Compound & Symmetry & System & Theory & Lowest ω_opt(Γ) (< 0 if imaginary) [1/cm] \\
\hline
cubic K3Sb & - & at 4 GPa & PET-OMAD-S (machine-learned potential) & 93.09 \\
Al3NiPtMo & #38 & - & PET-OMat-S (machine-learned potential) & 104.7 \\
Zr2AlKO6 & #38 & - & SevenNet-l3i5 (machine-learned potential) & 75.59 \\
GaInPSb & #25 & -2.4% biaxial strain in the (001) plane & PW91 & 48.72 \\
rock salt LaP & - & +2.4% biaxial strain in the (001) plane, other dimensions held & GGA-PBEsol & 132.6 \\
InLi2PTe & #123 & - & PET-OMat-S (machine-learned potential) & 45.23 \\
ordered Si0.5Ge0.5 & #51 & - & GFN1-xTB (tight binding) & 82.81 \\
GeS & - & 2D slab, on the lattice of GeSe & CHGNet 0.3.0 (machine-learned potential) & -75.68 \\
PbCd2SSe2 & P-3m1 & +3.6% biaxial strain in the (0001) plane & GGA-PBE & -65.93 \\
Pb2MgF6 & P-3m1 & - & PET-MAD-S 1.6 (machine-learned potential) & -180.7 \\
NiTaSi & #216 & - & GGA-PBEsol & 239.2 \\
BiLiO3 & #148 & on the lattice of LiNbO3 & r²SCAN & 98.01 \\